Calculations on Ru at the Rh position in Y-Rh-Zn compound YRh2Zn3 [P6/mmm, No. 191] (1/12 substitution) with HSE yield a density of states within about 0.4 eV of the Fermi level of 0.420 states/eV per atom.

Calculations on neutral Hf on the Zr site (site 1 of 2) in Hf2Zr2MoC5 (hafnium zirconium molybdenum carbide) [R3m, No. 160] (30-site supercell) with GGA-PBEsol (remark: doubtful: the cells may differ in a second way, such as a distortion that only some of them made, so their differences needn't come from the stated change) yield a density of states within about 0.4 eV of the Fermi level of 0.231 states/eV per atom.

With GGA-PBEsol, we obtain for Cl at the N position in Sc4NS [C2/m, No. 12] (1/6 substitution) a density of states within about 0.4 eV of the Fermi level of 0.701 states/eV per atom.

With vdW-DF, we obtain for a neutral In vacancy (6-fold site) in Ba3Mg2In7 [C2/m] (36-atom cell) a density of states within about 0.4 eV of the Fermi level of 0.488 states/eV per atom.